| Crystal | Symmetry | System | Functional | Remark | Result |
|---|---|---|---|---|---|
| Y4Th3Te12 | Cm | - | r2SCAN+D4 | - | cell volume per atom 37.5 Å³/atom |
| AlHf6TiN10 | Cm | - | DFT-r2SCAN | - | magnetic moment 0.00 μB per atom |
| BeThN2 | Pna21 | - | r2SCANh | - | enthalpy of formation -1.61 eV atom⁻¹ |
| NiHf(BO3)2 | R-3 | - | r2SCANh | the magnetic order is undecided | highest magnetic moment on any atom 1.73 μB; μ0M 0.00 T; min(E_non-FM) − EFM -1 meV per magnetic atom |
| aluminum arsenate (AlAsO4) | I41md | - | DFT-r2SCAN | - | magnetic moment 0.00 μB per atom |
| AgAl3As2S2 | Pmc21 | - | derived from a search for surface states (r2SCAN) | - | bulk bandgap retention at the surface with a semilocal functional 100 % |
| Sc2TaSn2N2 | P-6m2 | (0001) surface plane | DFT-r2SCAN | on (0001), next to Sn | kinetic barrier to dissociative adsorption of H2 gas with the r2SCAN meta-GGA 0.97 eV; ETS(H2 dissociation, r²SCAN) 0.97 eV; EFS(H2 dissociation, adjacent fragments, r²SCAN) 0.38 eV |
| Pr3Tm2Ru2 | C2/c | - | DFT-r2SCAN | 4f moments left out | magnetic moment 0.00 μB per atom |
| Mg4Sb2O9 | P-3c1 | - | DFT-HSE06 | - | enthalpy of formation -2.21 eV atom⁻¹ |
| Ca3SbO | Pm-3m | (210) surface plane | DFT-r2SCAN | - | workfunction 3.00 eV |
| IrOs2O6 | Pnnm | - | DFT-r2SCAN | - | bulk modulus B 295 GPa |
| CsK3Si2As4 | Cm | (100) surface plane | r2SCAN+rVV10 | from the mean of two faces 0.7 eV apart | semilocal electron affinity χ = E_vac − EC 1.22 eV; semi-local DFT ionization potential (IP) 2.48 eV |
| BaCaSn | Pnma | - | DFT-r2SCAN | - | D_calc 4.30 g/cc; energy relative to the most stable decomposition products -58 meV atom⁻¹; cohesive energy Ec 3.29 eV atom⁻¹ |
| LiZr3Al2N | Fd-3m | - | DFT-r2SCAN | - | mean surface energy of the equilibrium morphology 1.64 J m⁻²; surface area fraction of the dominant form on the equilibrium crystal shape 60 %; equilibrium crystal shape (ECS) flatness 1; elongation ratio of the Wulff shape 1; sphericity Ψ of the equilibrium particle shape 0.95; formation energy of a 5 nm nanoparticle -0.617 eV atom⁻¹ |
| Cd4(SH)S3Br | P21/m | - | r2SCAN+rVV10 | - | D_calc 4.45 g/cc; energy relative to the most stable decomposition products 20 meV atom⁻¹; cohesive energy Ec 2.85 eV atom⁻¹ |
| HgAl2SiO6 | C2 | (11-1) surface | DFT-r2SCAN | may be polar | E_surf 1.03 J m⁻² |